First-principles data

| Formula | Symmetry | System | Functional | Remark | Result |
|---|---|---|---|---|---|
| gaseous ZnMe(NiPr2)⁺ | - | doublet, cation of: (diisopropylamido)(methyl)zinc | ωB97X-D3(BJ) | - | Zn(center)–C(ligand) distance 1.914 Å; Zn–N distance 1.939 Å; C–Zn–N angle 180 ° |
| second intermediate in the aqueous cleavage of the Si-O bond of Si(OH)F2-OH by HF | - | 3 further explicit waters, etchant at 1 mol/L, associative path; at this point: adduct | ωB97M-V/SMD//B3LYP-D4 | - | Si(central)–O(leaving) Wiberg index 0.56; IAO atomic charge at the Si centre 2.03 e; IAO charge on the leaving O -0.73 e |
| amorphous Ga-Zn oxide (Ga:Zn = 5:1) | - | Ga atom (neighbours O at 1.85, 1.88, 1.90 and 2.28 Å; nearest metal Ga at 2.91 Å; 4.4 Å from the defect) with the most spin in its sphere at an O vacancy holding one H (charge 0; as H on metal; the missing O was bonded to 3 Ga; nearest metals Ga at 1.8 Å, Ga at 1.9 Å, Ga at 2.3 Å, Ga at 2.9 Å and Ga at 3.3 Å) | LAK on r2SCAN geometries | not checked against measurements; a learned potential made the glass; the isotropic part lacks core polarization; this form is never the stable one in HSE06 | isotropic hyperfine coupling a_iso of gallium-69 1669 MHz; ⁶⁹Ga hyperfine tensor eigenvalue closest to zero 1601 MHz; principal ⁶⁹Ga hyperfine coupling constant of intermediate magnitude 1602 MHz; ⁶⁹Ga hyperfine principal value (largest in magnitude) 1802 MHz |
| reaction CH2CH* + O* → C2H2* + OH* on the Mo(111) surface | - | - | harmonic transition-state theory on rev-vdW-DF2 | this method missed its lab check on barriers | log₁₀(k1/s⁻¹), forward step, per site with θ = 1 for each adsorbed reactant, T = 200 °C 3.3; log₁₀(k1/s⁻¹), forward step, per site with θ = 1 for each adsorbed reactant, T = 300 °C 5.0; log₁₀(k1/s⁻¹), forward step, per site with θ = 1 for each adsorbed reactant, T = 400 °C 6.3; base-10 logarithm of the per-site reverse rate constant in s⁻¹ at 300 °C and unit coverages 2.7 |
| gas-phase dissociative electron attachment e⁻ + Ir(PMe3) → Ir⁻ + PMe3 | - | - | r2SCAN-D4//ωB97X-D3(BJ) | not checked against measurements | minimum energy thermochemically required for the reaction at 0 K 1.36 eV |
| freestanding (-111)-oriented monoclinic ZrO2 (P21/c) thin film with a thickness of 3 cation layers | - | with 4 H2O taken up on each face per 44 Å² cell | HSE06 on r2SCAN+rVV10 geometries | the same calculation in r2SCAN+rVV10 missed its lab check | surface formation energy (mean of both faces, relative to the crystal and free H2O at 0 K) -0.29 J m⁻²; ΔE_ads per H2O vs. the bare slab (exothermic if negative) -0.922 eV |
| hydrogen interstitial (H_i) in a-In-Ga-Zn-O with In:Ga:Zn = 1:2:1 | - | mean over 5 sites with 1 Ga + 1 Zn around the hydroxyl's O | HSE06 | a learned potential made the glass; not checked against measurements | minimum activation energy for a single proton jump to another O, charge state +1 0.63 eV |
| Cu | Fm-3m | In-Pd pair (In on Cu's site and Pd on Cu's site), 108-site supercell, 3.53 Å apart, on lattice sites 3.57 Å apart, sharing 4 host neighbours | r2SCAN | this method missed its lab check on indium's pairs in Cu and Ag | binding energy (positive for attraction) 0.037 eV |
| TiN(100) (clean surface) | - | reaction IMe → C5H7N2* + H* (by C-H scission, on the surface's metal atoms; IMe = 1,3-dimethylimidazol-2-ylidene), 1.16 nm² cell | optB88-vdW//r2SCAN+rVV10 | r2SCAN+rVV10 missed its lab check on barriers | Ea from the adsorbed state 1.50 eV; energy of the transition state with respect to the separated reactants -0.03 eV |
| antipolar orthorhombic (Pbca) ZrO2 with Cd on 6.25% of the cation sites and compensating vacancies on 3.12% of the O sites | - | stress-free, one quasi-random Zr30Cd2O62 cell | PBEsol | not checked against measurements | relative energy (polar Pca2_1 phase = 0) -13.2 meV per formula unit |
| β-phase Ga2O3 (C2/m) doped on Ga sites to Zr/(Zr + Ga) = 2.5 at.% (9.5×10²⁰ Zr atoms/cm³) | - | periodic array of neutral dopants, site beside 6 O, at the undoped r2SCAN lattice, no spin-orbit coupling | HSE06 on r2SCAN geometries | this method missed its lab check | Fermi level relative to the valence band maximum 5.173 eV; optical band gap widening 1.036 eV; m*_opt (electrons) 0.413 m0; plasma energy Ep without background dielectric screening 1.78 eV |
| gas-phase dissociation NbF5(CO)⁺ (rearranged) → NbF5⁺ + CO | - | - | ωB97M-V//ωB97X-D3(BJ) | not checked against measurements | E_diss at 0 K 1.68 eV |
| P_Ni in NiSi(010) (Ni/Si-terminated, site depth 0.1 Å) | - | axes b < a < c, P relaxes off the site | rev-vdW-DF2 | this method missed its lab check on pure metals; metastable, as a structure with a displaced host atom lies lower | substitution energy of P for Ni (P referenced to gas-phase PH3 minus 3/2 H2, Ni to ferromagnetic bulk Ni) -0.04 eV; segregation energy relative to the equivalent site 5.0 Å below the surface (negative if this site is favored) -2.64 eV |
| W_Rh in Rh(111) (site depth 2.2 Å) | - | - | BEEF-vdW on rescaled rev-vdW-DF2 geometries | the same calculation in rev-vdW-DF2 missed its lab check on pure metals | W_Rh defect formation energy with chemical potentials from solid W and solid Rh -1.51 eV; segregation energy relative to the equivalent site 4.3 Å below the surface (negative if this site is favored) -0.47 eV |
| a-InZnO (In:Zn = 1:1) | - | In atom (bonded to 5 O and 1 H; to 5 O without the defect; 2.09 Å from the defect) at interstitial H (charge -1; as H on metal; nearest metals Zn at 1.6 Å, In at 2.1 Å, In at 2.3 Å, Zn at 2.6 Å and Zn at 3.1 Å) | r2SCAN | such values missed their lab check, which had only other elements; a learned potential made the glass; usually not the lowest form at this charge; includes a lasting rearrangement of the glass | ¹¹⁵In NQCC (C_Q) 249 MHz; quadrupolar asymmetry parameter ηQ 0.42 |
| Y-doped, O-deficient tetragonal ZrO2 (P42/nmc) with Y on 6.25% of cation sites and compensating vacancies on 1.56% of O sites | - | clamped to the polar phase's (111) plane at +2% biaxial strain, in its own lowest orientation, one quasi-random Zr30Y2O63 cell | PBEsol | the same calculation in r2SCAN+rVV10 missed its lab check; the tetragonal cell is distorted, and is tetragonal only on average; functionals disagree widely | mean static dielectric constant at fixed strain 57.5; static permittivity normal to the film at fixed strain, with its fourfold axis at about 55° to the film's normal 29.0; minimum principal static dielectric constant (clamped, constant strain) 21.9; middle principal static relative permittivity at fixed strain 38.1; highest principal static relative permittivity at constant strain 112.5 |